Calculated properties

We ran r2SCAN+SOC on a (101̄1) slab of CsNa₂Bi (space group P3̄m1, #164) (8.9 Å film) (remark: doubtful: it includes the strain energy of another functional's geometry) and found that its surface energy is 0.28 J/m².
When the (010) surface of Al4GaP3As2 (space group Cm) (7.8 Å film) is calculated with HSE, the surface energy is 0.88 J/m².
When a (110) slab of ordered Zr₀.₈Ti₀.₂C (space group I4/mmm, #139) (6.9 Å film) is calculated with GGA-PBEsol, the surface energy is 1.78 J/m².
When the (110) surface of TiV2Ir (space group F-43m) (6.4 Å film) is calculated with GGA-PBEsol, the surface energy is 2.90 J/m².
When the (010) surface of Cd2HgSe2Te (space group Imm2) (11.1 Å film) is calculated with r²SCAN, the surface energy is 0.28 J/m².
When a (101̄1) slab of Zr₂N₂Se (space group P6₃/mmc, #194) (12.2 Å film) is calculated with LDA (remark: doubtful: it includes the strain energy of another functional's geometry), the surface energy is 1.98 J/m².
When a (010) slab of β-UCdO₄ (14.1 Å film) is calculated with GGA-PBEsol, the surface energy is 0.31 J/m².
When a (112̄0) slab of Au₃Ag (space group P6̄m2, #187) (5.7 Å film) is calculated with GGA-PBEsol, the surface energy is 1.17 J/m².
When a (112̄0) slab of CaCuAs (space group P6̄m2, #187) (4.1 Å film) is calculated with mBEEF (remark: doubtful: it includes the strain energy of another functional's geometry), the surface energy is 0.93 J/m².
We ran r2SCAN+rVV10 on the (001) surface of HfTaSi (space group I4/mmm) (21.7 Å film) (remark: doubtful: it includes the strain energy of another functional's geometry) and found that its surface energy is 2.30 J/m².
We ran GGA-PBEsol on the (110) surface of CaSiN2 (space group I-42d) (3.7 Å film) and found that its surface energy is 1.60 J/m².
When a (101̄0) slab of TaW₆ (space group R3̄, #148) (10.3 Å film) is calculated with GGA-PBEsol, the surface energy is 3.73 J/m².
We ran HSE on a (112̄0) slab of ordered HfSb₀.₅As₀.₂₅P₀.₂₅ (space group P3̄m1, #164) (7.6 Å film) (remark: doubtful: it includes the strain energy of another functional's geometry) and found that its surface energy is 1.56 J/m².
When a (112̄0) slab of Ti₂GaC (space group R3m, #160) (4.6 Å film) is calculated with r2SCAN+SOC (remark: doubtful: it includes the strain energy of another functional's geometry), the surface energy is 2.44 J/m².
When the (010) surface of PtNi2Cu3 (space group Cm) (6.5 Å film) is calculated with vdW-DF-C09 (remark: doubtful: it includes the strain energy of another functional's geometry), the surface energy is 2.74 J/m².
We ran HSE12s on a (110) slab of HgSb₂ (space group I4₁/amd, #141) (10.3 Å film) (remark: doubtful: it includes the strain energy of another functional's geometry) and found that its surface energy is 0.42 J/m².
We ran LDA on a (110) slab of L10 TaIr (8.1 Å film) and found that its surface energy is 3.75 J/m².
We ran HSE on a (112̄0) slab of Hf₂PdNi₃Al₂ (space group P3m1, #156) (8.2 Å film) (remark: doubtful: it includes the strain energy of another functional's geometry) and found that its surface energy is 2.11 J/m².
When a (100) slab of CoPt₂Ni (space group I4/mmm, #139) (9.4 Å film) is calculated with EAM (force field), the surface energy is 2.52 J/m².
When a (010) slab of Au₃InAl (space group P2₁/m, #11) (6.4 Å film) is calculated with r²SCAN, the surface energy is 0.84 J/m².
When a (101̄0) slab of CaPd₂Sn (space group P6₃/mmc, #194) (3.9 Å film) is calculated with HSE (remark: doubtful: it includes the strain energy of another functional's geometry), the surface energy is 1.19 J/m².
When a (100) slab of VMoN (space group P4/nmm, #129) (5.8 Å film) is calculated with vdW-DF2 (remark: doubtful: it includes the strain energy of another functional's geometry), the surface energy is 2.20 J/m².
We ran MACE-MPA-0 (machine-learned potential) on a (010) slab of ordered Cd₀.₅Hg₀.₅Se₀.₅Te₀.₅ (space group Pmc2₁, #26) (7.7 Å film) and found that its surface energy is 0.14 J/m².
When a (110) slab of TaCu₅ (space group P4/mmm, #123) (3.8 Å film) is calculated with EAM (force field), the surface energy is 1.71 J/m².